* Si(OEt)4 adsorbed on hydroxylated wurtzite ZnO(0001), with 5.6 bridging OH per nm², coverage 0.92 per nm², intact: r2SCAN+rVV10 (remark: the slab has an unscreened polarization field; a bond of the surface opens) minimum O-Zn distance between adsorbate O and surface Zn 1.99 Å, minimum Si-O distance between adsorbate Si and surface O 1.64 Å, shortest O-H···O hydrogen bond length, from surface H to acceptor O 1.89 Å, largest change in Si-O bond length on adsorption 0.246 Å, largest change in C-O bond length on adsorption -0.019 Å, largest change in C-H bond length on adsorption 0.012 Å